We ran r2SCAN+U on ZnCrTeO6 (P42nm) and found that its net magnetic moment μ is 0.2 μB per atom. We ran DFT-r2SCAN on Dy3Er3Pb2B2 (Amm2) (remark: 4f moments left out) and found that its net magnetic moment μ is 0.1 μB per atom. When NaAg3Ti2Se6 (P1) is calculated with r2SCAN+rVV10, the net magnetic moment μ is 0.0 μB per atom. When CdZn3S4 (P-43m) is calculated with DFT-r2SCAN, the net magnetic moment μ is 0.0 μB per atom.